{"compound": "amorphous SiO2 with 4.1×10¹⁴ OH/cm²", "system": "reaction O-H* + Mo(PhEt)2 → O-Mo(PhEt)(PhEt·H)* (Mo(PhEt)2 = bis(ethylbenzene)molybdenum) at a full inhibitor layer of bis(dimethylamino)dimethylsilane (bound by SiMe2(NMe2)2 + H* → SiC4H12N* + C2H7N; 2.1 per nm²), less one molecule per cell,, 1.45 nm² surface unit cell", "method": "ωB97M-V//r2SCAN+rVV10", "remark": "not checked against measurements; one patch of a glass that a learned potential made; the reference layer relaxed to a lower form; the slab has a lower form", "reaction energy from the separated reactants to the adsorbed products [eV]": -0.23}
{"compound": "cyclo[C(CH2CH3)(SiCl3)CHCHCHCH]* → cyclo[C(CH2CH3)(SiCl2)CHCHCHCH]* + Cl* on the Si-terminated (111) surface of NiSi2", "method": "harmonic transition-state theory on RPBE//rev-vdW-DF2", "common logarithm of the rate constant of the back reaction in s⁻¹ per site, at 300 °C and unit coverages": -3.2, "log10 of the fraction of gas-phase collisions with the surface that lead to reaction at 300 °C": -21.8}
{"compound": "amorphous phase of In-Ga-Zn-O with 2:2:1 cation stoichiometry", "system": "28 Ga atoms, melt-quench model no. 8, without defects", "method": "r2SCAN with semicore states", "remark": "such values missed their lab check; a learned potential made the glass", "mean absolute C_Q(⁷¹Ga) (all sites) [MHz]": 16.3, "⁷¹Ga QCC C_Q (mean magnitude over the 25 atoms with oxygen coordination number 4) [MHz]": 16.4}
{"compound": "low-density a-InGaZnO4 (ρ = 4.75 g/cm³)", "system": "O atom (neighbours Ga at 1.81 Å (which has 4 O), In at 2.04 Å (4 O), Zn at 2.40 Å (5 O); 3.43 Å from the defect) at an O vacancy (charge 0; the missing O was bonded to 1 In and 2 Zn; nearest metals In at 2.0 Å, Zn at 2.2 Å, Zn at 2.6 Å, Ga at 3.1 Å and Ga at 3.3 Å)", "method": "r2SCAN ΔSCF", "remark": "not checked against measurements; a learned potential made the glass; includes a lasting rearrangement of the glass", "O 1s core-level binding energy shift relative to the O average in the defect-free film [eV]": -0.80}
{"compound": "O-site F in amorphous In-Ga mixed oxide ([In]:[Ga] = 1:2)", "system": "original O-site coordination: 1 Ga + 2 In at 1.82, 2.10 and 2.21 Å, respectively", "method": "r2SCAN", "remark": "a learned potential made the glass; not checked against measurements; one site in one model", "energy of the oxygen vacancy filling reaction with half a molecule of F2 (defect charge 0 unfilled and +1 filled, Fermi level at the conduction band minimum, negative if favoured) [eV]": -4.71, "energy of the oxygen vacancy filling reaction with half a molecule of F2 (defect charge +2 unfilled and +1 filled, Fermi level at the conduction band minimum, negative if favoured) [eV]": -4.91}
{"compound": "the gas-phase ion-pair formation e⁻ + SiH2Ph → SiH2⁻ + Ph⁺ + e⁻", "method": "ωB97M-V//ωB97X-D3(BJ)", "remark": "not checked against measurements", "reaction threshold energy from thermochemistry at 0 K [eV]": 10.26}
{"compound": "atomic Br adsorbed on Ir(111), with a quarter layer of O in fcc hollows (2×2)", "system": "coverage 0.98 per nm²", "method": "vdW-DF2", "remark": "not checked against measurements", "ΔE_ads (negative means binding) [eV]": -2.28, "adsorption energy with respect to 1/2 Br2(g) [eV]": -1.23}
{"compound": "amorphous phase of In-Ga-Zn-O with 1:1:4 cation stoichiometry", "system": "O atom (neighbours Zn at 1.98 Å (which has 4 O), Zn at 1.99 Å (4 O), In at 2.19 Å (5 O), In at 2.40 Å (6 O); 2.53 Å from the defect) at interstitial H (charge -1; as H on metal; nearest metals In at 1.8 Å, In at 2.0 Å, Zn at 3.0 Å, Zn at 3.0 Å and Zn at 3.2 Å)", "method": "HSE06 on r2SCAN geometries", "remark": "such values missed their lab check; a learned potential made the glass; usually not the lowest form at this charge; includes a lasting rearrangement of the glass; the sign means little, as η is near 1", "nuclear quadrupole coupling constant C_Q of ¹⁷O [MHz]": 2.85, "quadrupole asymmetry parameter η": 0.81}
{"compound": "θ-Al2O3", "system": "F incorporated on the O sublattice, charge 0, spin 1/2, on the O site with 3 Al at a mean 1.79 Å, about Cs symmetry, nucleus: Al with 6 O at 1.84 to 2.01 Å, 3.23 Å from the atom with the most spin, mean of 2 alike", "method": "r2SCAN on HSE06 geometries", "remark": "this charge is never the stable one; the sign means little, as η is near 1", "e²qQ/h of ²⁷Al [MHz]": 2.89}
{"compound": "tetragonal BaTiO3", "space_group": "P4mm, no. 99", "system": "W incorporated on the Ti sublattice", "method": "HSE06", "remark": "the perfect host is probably unstable at 0 K; spin-orbit coupling matters here, and is left out; less sure for a partly filled d or f shell; the host's gap is unsure", "charge-state transition level (+2/+1) referenced to the VBM [eV]": 2.97, "charge-state transition level (+2/+1) under the CBM [eV]": 0.40}
{"compound": "elementary step Ta(HCl)(NH)Cl2(ad) → Ta(NH)Cl2(ad) + HCl(ad) on ε-TaN(10-11) terminated by N atoms", "method": "rev-vdW-DF2", "remark": "this method missed its lab check; a reactant or product has no intact minimum", "transition-state energy relative to the adsorbed reactant [eV]": 0.57}
{"compound": "substitutional Ta on the Al site at the 180° domain wall lying in the (21-30) plane of wurtzite AlN", "system": "IDB* inversion domain boundary, kinks every 2½ unit cells, wall step by motion of these kinks, defect charge +2, 1 defect per 82 Å² of wall", "method": "PBEsol on r2SCAN+rVV10 geometries", "remark": "not checked against measurements; uncorrected for its images' field, which can attract the wall", "easier-direction activation barrier for a domain-wall step across the defect [eV]": 0.616, "energy barrier for the domain wall to step through the defect in the harder direction [eV]": 0.618, "Ea for domain-wall motion past the defect (overall, easy direction) [eV]": 1.047, "Ea for domain-wall motion past the defect (overall, hard direction) [eV]": 1.081}